DFT results

Q: What does LDA give for Y4In3GaAl8 intermetallic in I4/mmm, #139?
A: The theoretical VBM–CBM gap is 0.00 eV.

Task: estimate the r2SCAN result for Mn2Fe2Co in Fmmm (remark: doubtful: it relaxed to a cell whose proportions differ from the given one's by over 8%).
Answer: magnetic moment 2.86 Bohr magnetons per atom